When Co3InSn5 in P6/mmm is calculated with DFT (r2SCAN), the net moment is 0.14 μB/atom.

We ran r²SCAN+U+rVV10 on triclinic In2GaTiBr6 in #2 and found that its net moment is 0.10 μB/atom.